We ran PET-MAD-S 1.6 (machine-learned potential) on cubic CdY₃N (Pm3̄m, No. 221) and found that its bulk modulus is 92 GPa.
When monoclinic InAl₇N₅As₃ (Pm, No. 6) is calculated with PBEsol, the bulk modulus is 111 GPa.
We ran PBEsol on tetragonal TiRh₄Zn₂Ge (P4/mmm, No. 123) and found that its bulk modulus is 218 GPa.
We ran PET-MAD-S 1.6 (machine-learned potential) on tetragonal Ti₆Si₂C (P4/mmm, No. 123) and found that its bulk modulus is 136 GPa.